Computed values

r2SCAN+U+rVV10 run on Cl8CuMn3 [#12] finished: volumetric mass density = 3.33 g/cm3, ΔE vs. competing phases = 41 meV atom⁻¹
r2SCAN+rVV10 run on Pt2RhTe4 [#166] finished: volumetric mass density = 10.20 g/cm3, ΔE vs. competing phases = 21 meV atom⁻¹, crystal binding energy relative to isolated atoms = 4.41 eV per atom, DOS(EF) = 0.61 per eV per atom
r2SCAN+rVV10 run on dibarium ferrite (Ba2Fe2O5) [#5] finished: volumetric mass density = 5.44 g/cm3, ΔE vs. competing phases = 28 meV atom⁻¹, crystal binding energy relative to isolated atoms = 5.54 eV per atom
DFT (r2SCAN) run on LuCo6Ge6 [P6/mmm] finished: volumetric mass density = 9.46 g/cm3, ΔE vs. competing phases = 55 meV atom⁻¹, crystal binding energy relative to isolated atoms = 4.51 eV per atom, DOS(EF) = 0.34 per eV per atom
DFT (r2SCAN) run on CoMnNi2 [#123] finished: volumetric mass density = 8.41 g/cm3, crystal binding energy relative to isolated atoms = 4.44 eV per atom, DOS(EF) = 0.499 per eV per atom
DFT (r2SCAN) run on barium diuranate (BaU2O7) [#139] finished: volumetric mass density = 8.12 g/cm3, ΔE vs. competing phases = 143 meV atom⁻¹, crystal binding energy relative to isolated atoms = 6.52 eV per atom
r2SCAN+U run on Na5Fe4O9 [P-3m1] finished: volumetric mass density = 4.11 g/cm3, ΔE vs. competing phases = 46 meV atom⁻¹, DOS(EF) = 0.12 per eV per atom
DFT (r2SCAN) run on AsFeGe2 [#24] finished: volumetric mass density = 5.28 g/cm3, ΔE vs. competing phases = 297 meV atom⁻¹, crystal binding energy relative to isolated atoms = 3.59 eV per atom, DOS(EF) = 0.16 per eV per atom
DFT-PBE run on YNb4N5 [R-3m] finished: volumetric mass density = 7.81 g/cm3, crystal binding energy relative to isolated atoms = 7.06 eV per atom, DOS(EF) = 0.15 per eV per atom
r2SCAN+rVV10 run on hafnium triselenide (HfSe3) [#11] finished: volumetric mass density = 7.30 g/cm3, ΔE vs. competing phases = -14 meV atom⁻¹, crystal binding energy relative to isolated atoms = 4.87 eV per atom
DFT (r2SCAN) run on BReW [#69] finished: volumetric mass density = 17.78 g/cm3, ΔE vs. competing phases = 49 meV atom⁻¹, crystal binding energy relative to isolated atoms = 7.48 eV per atom, DOS(EF) = 0.56 per eV per atom
r2SCAN+rVV10 run on DyLiS2 [#166] finished: volumetric mass density = 4.80 g/cm3, ΔE vs. competing phases = 30 meV atom⁻¹
DFT (r2SCAN) run on Co3Fe2Mn2Ni [#123] finished: volumetric mass density = 8.07 g/cm3, ΔE vs. competing phases = -11 meV atom⁻¹, crystal binding energy relative to isolated atoms = 4.58 eV per atom, DOS(EF) = 0.15 per eV per atom
DFT (r2SCAN) run on CoFe2V [#225] finished: volumetric mass density = 7.62 g/cm3, crystal binding energy relative to isolated atoms = 4.81 eV per atom, DOS(EF) = 0.611 per eV per atom
r2SCAN+rVV10 run on Br9Cu3Tl5 [#8] finished: volumetric mass density = 6.45 g/cm3, ΔE vs. competing phases = 37 meV atom⁻¹, crystal binding energy relative to isolated atoms = 2.90 eV per atom
DFT-PBE run on manganese hydroxide (Mn(OH)2) [#19] finished: volumetric mass density = 2.58 g/cm3, crystal binding energy relative to isolated atoms = 4.08 eV per atom [experiment: Mn(OH)2 (trigonal, P-3m1): density = 3258 kg/m³ (286 K)]